First-principles data

substitutional Bi_Ba at the 180° domain boundary on (100) in tetragonal BaTiO₃, pseudomorphic to SrTiO₃, q = +1, defect coordinates (0, 0, 0) referred to the non-polar parent structure, defect coverage of one per 65 Å² of wall, planar wall displacement | LDA on r2SCAN+rVV10 geometries (remark: not checked against measurements; may not be converged with the cell's length) | barrier for the same area of wall without the defect 0.350 eV
N-site vacancy defect within a 180° ferroelectric domain wall lying in the (213̄0) plane of wurtzite AlN, an IDB* broken by a kink at every 2.5 cells, which steps forward by shifting these kinks along, carrying one defect of charge +1 on every 82 Å² of wall | PBEsol on r2SCAN+rVV10 geometries (remark: not checked against measurements) | barrier for the same area of wall without the defect 0.940 eV
Sr in place of Hf at the 180° domain wall on (010) in polar orthorhombic (Pca21) Hf0.5Zr0.5O2, with the tetragonal pattern kept and the polar layers in register, cations ordered in planes that alternate along c, charge -2, defect at (0, 0, 0) of the non-polar parent's cell, one defect per 53 Å² of wall, wall moving with oxygen staying in its cation tetrahedron | HSE06 on r2SCAN+rVV10 geometries (remark: not checked against measurements) | barrier for the same area of wall without the defect 0.145 eV
substitutional Gd_Hf defect at the (010) 180° domain wall of Pca2_1 HfO₂, Pbca-like wall, tetragonal mode reversed, polar layers in registry, charge state -1, defect at (0, 0, 0) in the nonpolar parent cell, one defect per 53 Å² of wall, wall motion with O passing through the cation plane | HSE06 on r2SCAN+rVV10 geometries (remark: not checked against measurements) | barrier for the same area of wall without the defect 0.930 eV
Mg in place of Al at the 180° domain wall on (10-10) in wurtzite AlN, the zigzag inversion boundary IDB*, charge -1, one defect per 185 Å² of wall, wall moving held flat | r2SCAN+rVV10 (remark: not checked against measurements) | barrier for the same area of wall without the defect 6.034 eV
La in place of Zr paired with a vacancy of O at the 180° domain wall on (010) in polar orthorhombic (Pca21) ZrO2, with the tetragonal pattern reversed and the polar layers in register, which is locally Pbca, charge +1, defect at (0, 0, 0) and (0.25, -0.25, -0.25) of the non-polar parent's cell, 3-fold O site, one defect per 54 Å² of wall, wall moving with oxygen crossing the cation plane | PBEsol on r2SCAN+rVV10 geometries (remark: not checked against measurements) | barrier for the same area of wall without the defect 0.650 eV
substitutional Nb_Hf defect at the (100) 180° domain wall of Pca2_1 HfO₂, tetragonal motif maintained across the boundary, polar layers not offset, defect with charge +1 at (0, 0, 0) in the paraelectric parent cell, 51 Å² of boundary per defect, boundary motion via O ions shifting inside their own cation tetrahedra | PBEsol on r2SCAN+rVV10 geometries (remark: not checked against measurements; depends on the cell's width) | barrier for the same area of wall without the defect 0.321 eV
V_O at the 180° (010) domain wall in orthorhombic Pca2_1 ZrO₂, Pbca-type wall (tetragonal X2⁻ mode changes sign, polar layers in register), net charge +2, defect at fractional position (0.25, 0.25, 0.25) of the nonpolar parent, O site with CN = 4, wall area 54 Å² per defect, wall migration by the shift-across path (O crosses the cation plane) | PBEsol on r2SCAN+rVV10 geometries (remark: not checked against measurements) | barrier for the same area of wall without the defect 0.650 eV
Sc_Al–O_N complex at the 180° domain wall lying in the (213̄0) plane of wurtzite AlN, IDB* domain wall, kink-to-kink distance 2½ cells, step carried by the kinks already present, charge +1, two-site defect at (0.333, 0.667, 0) and (0.333, 0.667, 0.5) of the nonpolar parent unit cell, planar defect density of 1 per 82 Å² of wall | LDA on r2SCAN+rVV10 geometries (remark: not checked against measurements) | barrier for the same area of wall without the defect 0.976 eV
La in place of Hf paired with a vacancy of O at the 180° domain wall on (010) in polar orthorhombic (Pca21) HfO2, with the tetragonal pattern kept and the polar layers in register, charge +1, defect at (0, 0, 0) and (0.25, -0.25, 0.25) of the non-polar parent's cell, 3-fold O site, one defect per 53 Å² of wall, wall moving with oxygen staying in its cation tetrahedron | HSE06 on r2SCAN+rVV10 geometries (remark: not checked against measurements) | barrier for the same area of wall without the defect 0.254 eV
proton bound to O at the 180° domain wall on (100) in tetragonal PbTiO3, pseudomorphic to SrTiO₃, q = +1, defect coordinates (0.5, 0.5, 0) referred to the non-polar parent structure, defect coverage of one per 65 Å² of wall, planar wall displacement | r2SCAN+rVV10 (remark: not checked against measurements) | barrier for the same area of wall without the defect 0.317 eV
Si replacing Al at the 180° (213̄0) DW in wurtzite-phase AlN, an IDB* broken by a kink at every 2.5 cells, which steps forward by shifting these kinks along, carrying one defect of charge +1 on every 123 Å² of wall | HSE06 on r2SCAN+rVV10 geometries (remark: not checked against measurements) | barrier for the same area of wall without the defect 1.497 eV